The initial uptake of bis(cyclopentadienyl)ruthenium after the inhibitor aniline (100 Pa; a layer with a one-molecule gap in each cell wherever it stays) on clean TiN(100) slab versus an a-Si3N4 slab with mixed termination (4.3 NH2 + 4.3 NH per nm²) (precursor partial pressure 10 Pa) was studied in transition-state theory on rev-vdW-DF2//r2SCAN+rVV10 (no better than guessing on published processes) (remark: this method missed its lab check on sticking probabilities; first steps on ideal surfaces, not a film's selectivity; one patch of a glass that a learned potential made; the limits are for a further step that takes 1 s or no time; the slab has a lower form; this approach missed its lab check on selectivity; uptake on TiN(100) is rough), where its lower limit of log10 of the uptake rate on TiN(100) over that on Si3N4 at 150 °C equals 20.9 and its upper limit of log10 of the uptake rate on TiN(100) over that on Si3N4 at 150 °C equals 24.8.